{"compound": "Ta2Co5ZnB2", "space_group": "P4/mbm", "method": "r²SCAN", "5d-projected local density of states at the Fermi level per eV per tantalum atom": 0.72, "3d-projected local density of states at the Fermi level per eV per cobalt atom": 0.54, "3d-projected local density of states at the Fermi level per eV per zinc atom": 0.023, "2p-projected local density of states at the Fermi level per eV per boron atom": 0.13}
{"compound": "Dy3Zn11", "space_group": "Immm", "method": "r²SCAN", "5d-projected local density of states at the Fermi level per eV per dysprosium atom": 1.04, "3d-projected local density of states at the Fermi level per eV per zinc atom": 0.010}
{"compound": "Ta2Fe5GaB2", "space_group": "P4/mbm", "method": "r²SCAN", "5d-projected local density of states at the Fermi level per eV per tantalum atom": 0.28, "3d-projected local density of states at the Fermi level per eV per iron atom": 0.69, "4s-projected local density of states at the Fermi level per eV per gallium atom": 0.007, "4p-projected local density of states at the Fermi level per eV per gallium atom": 0.064, "2p-projected local density of states at the Fermi level per eV per boron atom": 0.073}
{"compound": "TiTaNbPd", "space_group": "F-43m", "method": "r²SCAN", "3d-projected local density of states at the Fermi level per eV per titanium atom": 0.49, "5d-projected local density of states at the Fermi level per eV per tantalum atom": 0.42, "4d-projected local density of states at the Fermi level per eV per niobium atom": 0.37, "4d-projected local density of states at the Fermi level per eV per palladium atom": 0.28}
{"compound": "CaLa2Pt4Ga3", "space_group": "P-4m2", "method": "r²SCAN", "3d-projected local density of states at the Fermi level per eV per calcium atom": 0.42, "5d-projected local density of states at the Fermi level per eV per lanthanum atom": 0.83, "4f-projected local density of states at the Fermi level per eV per lanthanum atom": 0.099, "5d-projected local density of states at the Fermi level per eV per platinum atom": 0.42, "4s-projected local density of states at the Fermi level per eV per gallium atom": 0.059, "4p-projected local density of states at the Fermi level per eV per gallium atom": 0.57}
{"compound": "Sm2Te5", "space_group": "Cmcm", "method": "r2SCAN+rVV10", "5d-projected local density of states at the Fermi level per eV per samarium atom": 0.044, "5s-projected local density of states at the Fermi level per eV per tellurium atom": 0.013, "5p-projected local density of states at the Fermi level per eV per tellurium atom": 0.19}
{"compound": "GdFe4B", "space_group": "P6/mmm", "method": "r²SCAN", "5d-projected local density of states at the Fermi level per eV per gadolinium atom": 0.26, "4f-projected local density of states at the Fermi level per eV per gadolinium atom": 0.018, "3d-projected local density of states at the Fermi level per eV per iron atom": 0.39, "2p-projected local density of states at the Fermi level per eV per boron atom": 0.20}
{"compound": "BaCu3Si", "space_group": "P4/nmm", "method": "r²SCAN", "5d-projected local density of states at the Fermi level per eV per barium atom": 0.87, "3d-projected local density of states at the Fermi level per eV per copper atom": 0.055, "3p-projected local density of states at the Fermi level per eV per silicon atom": 0.23}
{"compound": "Y2NiRh3Ga4", "space_group": "P-4m2", "method": "r²SCAN", "4d-projected local density of states at the Fermi level per eV per yttrium atom": 0.58, "3d-projected local density of states at the Fermi level per eV per nickel atom": 0.29, "4d-projected local density of states at the Fermi level per eV per rhodium atom": 0.41, "4s-projected local density of states at the Fermi level per eV per gallium atom": 0.048, "4p-projected local density of states at the Fermi level per eV per gallium atom": 0.36}
{"compound": "Tm6Ni2Ga", "space_group": "Immm", "method": "r²SCAN", "5d-projected local density of states at the Fermi level per eV per thulium atom": 0.78, "3d-projected local density of states at the Fermi level per eV per nickel atom": 0.35, "4s-projected local density of states at the Fermi level per eV per gallium atom": 0.027, "4p-projected local density of states at the Fermi level per eV per gallium atom": 0.26}
{"compound": "La2PdPtZn4", "space_group": "Amm2", "method": "r²SCAN", "5d-projected local density of states at the Fermi level per eV per lanthanum atom": 0.81, "4f-projected local density of states at the Fermi level per eV per lanthanum atom": 0.11, "4d-projected local density of states at the Fermi level per eV per palladium atom": 0.12, "5d-projected local density of states at the Fermi level per eV per platinum atom": 0.16, "3d-projected local density of states at the Fermi level per eV per zinc atom": 0.008}